## C7H12N4O3S (P21)
r²SCAN+rVV10 shifted to the HSE06 gap results
direct absorption edge (α = 1 μm⁻¹): 4.39 eV
theoretical excess of the optical onset over the energy gap: 0.17 eV
direct absorption edge (α = 10 μm⁻¹): 4.60 eV
direct absorption coefficient at 589 nm: 0.00 per μm
ideal solar cell efficiency for a 0.5 μm thick absorber with direct absorption only: 0.0 %

## C10H13NO3 (P-1)
r²SCAN+rVV10 shifted to the HSE06 gap results
direct absorption edge (α = 1 μm⁻¹): 3.36 eV
theoretical excess of the optical onset over the energy gap: 0.09 eV
direct absorption edge (α = 10 μm⁻¹): 3.43 eV
direct absorption coefficient at 589 nm: 0.00 per μm
ideal solar cell efficiency for a 0.5 μm thick absorber with direct absorption only: 1.8 %

## SrIn2SnCl6 (R3)
r²SCAN+rVV10 shifted to the HSE06 gap results
direct absorption edge (α = 1 μm⁻¹): 3.45 eV
theoretical excess of the optical onset over the energy gap: 0.01 eV
direct absorption edge (α = 10 μm⁻¹): 3.76 eV
direct absorption coefficient at 589 nm: 0.00 per μm
ideal solar cell efficiency for a 0.5 μm thick absorber with direct absorption only: 1.4 %

## CaInBr3 (Cmcm)
r²SCAN+rVV10 shifted to the HSE06 gap results
direct absorption edge (α = 1 μm⁻¹): 4.06 eV
theoretical excess of the optical onset over the energy gap: 0.31 eV
direct absorption edge (α = 10 μm⁻¹): 4.53 eV
direct absorption coefficient at 589 nm: 0.00 per μm
ideal solar cell efficiency for a 0.5 μm thick absorber with direct absorption only: 0.0 %

## Ca2YSbO6 (R-3)
r²SCAN shifted to the HSE06 gap results
direct absorption edge (α = 1 μm⁻¹): 6.13 eV
theoretical excess of the optical onset over the energy gap: 0.34 eV
direct absorption edge (α = 10 μm⁻¹): 6.48 eV
direct absorption coefficient at 589 nm: 0.00 per μm
ideal solar cell efficiency for a 0.5 μm thick absorber with direct absorption only: 0.0 %

## HfSe2Cl12 (Fdd2)
r²SCAN+rVV10 shifted to the HSE06 gap results
direct absorption edge (α = 1 μm⁻¹): 4.14 eV
theoretical excess of the optical onset over the energy gap: 0.05 eV
direct absorption edge (α = 10 μm⁻¹): 4.22 eV
direct absorption coefficient at 589 nm: 0.00 per μm
ideal solar cell efficiency for a 0.5 μm thick absorber with direct absorption only: 0.0 %

## Li3AgCl4 (Pmn21)
r²SCAN shifted to the HSE06 gap results
direct absorption edge (α = 1 μm⁻¹): 5.32 eV
theoretical excess of the optical onset over the energy gap: 0.13 eV
direct absorption edge (α = 10 μm⁻¹): 6.35 eV
direct absorption coefficient at 589 nm: 0.00 per μm
ideal solar cell efficiency for a 0.5 μm thick absorber with direct absorption only: 0.0 %

## Li2C6H4O8S2·2H2O (P-1)
r²SCAN+rVV10 shifted to the HSE06 gap results
direct absorption edge (α = 1 μm⁻¹): 4.18 eV
theoretical excess of the optical onset over the energy gap: 0.00 eV
direct absorption edge (α = 10 μm⁻¹): 4.21 eV
direct absorption coefficient at 589 nm: 0.00 per μm
ideal solar cell efficiency for a 0.5 μm thick absorber with direct absorption only: 0.0 %